Calculated properties

Calculations on the CoCu2Al3(11-20) surface (space group P3m1, trigonal) (film 6.8 angstroms in thickness) with HSE06 yield a net magnetic moment of 0.27 μB per atom.